{"formula": "ZrCu2Ge", "sg": "P63/mmc", "xc": "DFT-PBEsol", "electron-phonon resistivity at 300 K [μΩ cm]": 35.9}
{"formula": "Ta2MoLi", "sg": "P4/mmm", "case": "on the lattice of Ta2MoZn", "xc": "DFT-r2SCAN", "electron-phonon resistivity at 300 K [μΩ cm]": 26.8}
{"formula": "rhombohedral BaPt2Ni", "sg": "R-3m, #166", "case": "on the lattice of BaIr2Ni", "xc": "DFT-r2SCAN", "electron-phonon resistivity at 300 K [μΩ cm]": 16.4}
{"formula": "tetragonal CaPdCuGe2", "sg": "I-4m2, #119", "xc": "DFT-r2SCAN", "electron-phonon resistivity at 300 K [μΩ cm]": 19.3}